| Compound | Space group | System | Functional | Net moment [μB per atom] |
|---|---|---|---|---|
| CsCoS2 | Immm | (100) in-plane biaxial strain of -0.75% | SOGGA | 0.2 |
| AgFeSnSe4 | Imma | - | TM | 0.1 |
| Fe4Pd4Ni5 | I4/m | - | BEEF-vdW | 1.2 |
| Sc3Cu4 | I4/mmm | (001) in-plane biaxial strain of +1.6% | r2SCAN meta-GGA | 0.1 |